Computed values

## hydroxylated (001) surface of monoclinic HfO₂ with 7.6 bridging OH groups per nm², surface Hf atom (bonded to 6 O, and to O of the adsorbate; 1.1 Å below the adsorbate-free surface's top heavy atom) beside intact adsorbed H2O, coverage 0.95 per nm²
r²SCAN ΔSCF on r²SCAN+rVV10 geometries results
remark: its lab check passed, but had no case like this; its calibration, in a metal, may not carry over; less sure for a transition metal in a compound
binding energy E_b of the hafnium 4f7/2 level with respect to the vacuum level of the surface without adsorbates (calibrated to one measured line): 21.50 eV